{"formula": "AlMnCu₂O₄", "sg": "No. 164", "xc": "PBEsol", "D(E) averaged from about 0.2 eV below to about 0.2 eV above EF [states/eV per atom]": 0.222, "spin polarization ratio near the Fermi energy [%]": -93.87, "largest local spin magnetic moment μ_spin [μ_B]": 1.962}
{"formula": "Ag9Li", "sg": "Pmmm", "xc": "optB88-vdW", "D(E) averaged from about 0.2 eV below to about 0.2 eV above EF [states/eV per atom]": 0.261}
{"formula": "ordered As₂S₀.₅Se₂.₅", "sg": "No. 12", "xc": "r²SCAN", "D(E) averaged from about 0.2 eV below to about 0.2 eV above EF [states/eV per atom]": 0.118}
{"formula": "Cu₄AgCo₃", "sg": "No. 8", "case": "shear strain of +2.25% between the [100] and [010] directions", "xc": "HSE06", "remark": "doubtful: the cells may be in different spin or electronic states, so their differences needn't come from the stated change", "D(E) averaged from about 0.2 eV below to about 0.2 eV above EF [states/eV per atom]": 0.300, "spin polarization ratio near the Fermi energy [%]": -22.01, "largest local spin magnetic moment μ_spin [μ_B]": 2.087}
{"formula": "cubic NbC", "case": "(110)-plane biaxial strain: +1.6%, cell clamped out of plane", "xc": "SCAN", "D(E) averaged from about 0.2 eV below to about 0.2 eV above EF [states/eV per atom]": 0.366, "mean Fermi velocity ⟨vF⟩ [10⁵ m/s]": 8.119}
{"formula": "CoLaSb", "sg": "No. 109", "xc": "PBEsol", "D(E) averaged from about 0.2 eV below to about 0.2 eV above EF [states/eV per atom]": 1.075, "G_Hill [GPa]": 17.54, "E_VRH [GPa]": 49.57, "elastic stiffness c11 [GPa]": 124.6, "elastic stiffness c12 [GPa]": 61.82, "elastic stiffness c13 [GPa]": 90.29}
{"formula": "Hf2InP", "sg": "P63/mmc", "case": "+1.5% biaxial strain in the (0001) plane", "xc": "AM05", "D(E) averaged from about 0.2 eV below to about 0.2 eV above EF [states/eV per atom]": 0.309}
{"formula": "RhV", "sg": "No. 65", "xc": "vdW-DF3-opt2", "D(E) averaged from about 0.2 eV below to about 0.2 eV above EF [states/eV per atom]": 0.771, "mean Fermi velocity ⟨vF⟩ [10⁵ m/s]": 2.730}
{"formula": "Co₄VHf₃", "sg": "No. 123", "xc": "r²SCAN-L", "D(E) averaged from about 0.2 eV below to about 0.2 eV above EF [states/eV per atom]": 0.545, "spin polarization ratio near the Fermi energy [%]": 68.12, "largest local spin magnetic moment μ_spin [μ_B]": 1.210}
{"formula": "Sn4C2TeSe", "sg": "P-6m2", "xc": "PBEsol", "D(E) averaged from about 0.2 eV below to about 0.2 eV above EF [states/eV per atom]": 0.402}
{"formula": "Ti2Nb2C3", "sg": "R-3m", "xc": "optB86b-vdW", "D(E) averaged from about 0.2 eV below to about 0.2 eV above EF [states/eV per atom]": 0.483}
{"formula": "SnGaNb₆", "sg": "No. 200", "xc": "LDA", "D(E) averaged from about 0.2 eV below to about 0.2 eV above EF [states/eV per atom]": 1.544}
{"formula": "MoSrPO₂", "sg": "No. 123", "case": "external pressure of 16 GPa", "xc": "MS-B86bl", "D(E) averaged from about 0.2 eV below to about 0.2 eV above EF [states/eV per atom]": 0.285}
{"formula": "Al3Mo2Cu", "sg": "P4/mmm", "case": "on the lattice of Ti3Mo2Cu", "xc": "LDA", "D(E) averaged from about 0.2 eV below to about 0.2 eV above EF [states/eV per atom]": 0.867}
{"formula": "WTe₃", "sg": "No. 63", "case": "shear strain of +3.6% between the [001] and [100] directions", "xc": "LDA", "D(E) averaged from about 0.2 eV below to about 0.2 eV above EF [states/eV per atom]": 0.405, "strain energy Es [meV/atom]": 6.080, "shear stress [GPa]": 2.209}
{"formula": "AuPdV", "sg": "No. 47", "case": "under uniaxial strain of +1% in the [001] direction", "xc": "PBEsol", "D(E) averaged from about 0.2 eV below to about 0.2 eV above EF [states/eV per atom]": 0.764, "strain energy Es [meV/atom]": 0.968, "uniaxial stress σ (positive in tension) [GPa]": 2.150}
{"formula": "Pd7Al", "sg": "I4/mmm", "xc": "vdW-DF", "D(E) averaged from about 0.2 eV below to about 0.2 eV above EF [states/eV per atom]": 1.081}
{"formula": "ThCr2Si2-type Pd₂BaAs₂", "xc": "PBEsol", "D(E) averaged from about 0.2 eV below to about 0.2 eV above EF [states/eV per atom]": 0.440}
{"formula": "TaZrSe₂Te₂", "sg": "No. 164", "case": "external pressure of 1 GPa", "xc": "r²SCAN+rVV10+SOC", "D(E) averaged from about 0.2 eV below to about 0.2 eV above EF [states/eV per atom]": 0.463}
{"formula": "Ni₄V₃Ta", "sg": "No. 25", "case": "same cell size and shape as TaV₃Pd₄", "xc": "MS0", "D(E) averaged from about 0.2 eV below to about 0.2 eV above EF [states/eV per atom]": 0.804}
{"formula": "Pt₇Co", "sg": "No. 225", "xc": "r²SCAN", "remark": "doubtful", "D(E) averaged from about 0.2 eV below to about 0.2 eV above EF [states/eV per atom]": 0.970}
{"formula": "Mn4Ni5", "sg": "I4/mmm", "case": "+3% biaxial strain in the (001) plane", "xc": "HISS", "remark": "not the ground state", "D(E) averaged from about 0.2 eV below to about 0.2 eV above EF [states/eV per atom]": 0.361, "spin polarization ratio near the Fermi energy [%]": -44.08, "largest local spin magnetic moment μ_spin [μ_B]": 4.010}
{"formula": "AlNi₂", "sg": "No. 140", "xc": "BEEF-vdW", "D(E) averaged from about 0.2 eV below to about 0.2 eV above EF [states/eV per atom]": 0.669}
{"formula": "Cu₅Co₂", "sg": "No. 166", "xc": "optPBE-vdW", "D(E) averaged from about 0.2 eV below to about 0.2 eV above EF [states/eV per atom]": 0.489, "spin polarization ratio near the Fermi energy [%]": -36.26, "largest local spin magnetic moment μ_spin [μ_B]": 1.612}